First-principles data

compound & space group & system & theory & defect formation energy [eV] \\
\hline
PbThRb$_2$S$_4$ & P2/m, monoclinic & neutral point defect Vac$_{\mathrm{S}}$ (next to 2 Pb, 3 Rb and 1 Th), 32-atom cell, chemical potentials of the pure elements & PET-OMat-S (machine-learned potential) & 3.51 \\